DFT results

Task: estimate the HSE06 result for an O vacancy with added S near the interface of amorphous HfO2 on amorphous In2O3 (0.0 Å into the amorphous HfO2 from interface 1) (remark: one site in one model; a metastable level; the glass itself may hold the carrier; includes a wider rearrangement of the stack; its depth differs with its charge; this method missed its lab check).
Answer: transition level above valence band of amorphous In2O3 (+3/+2) 0.93 eV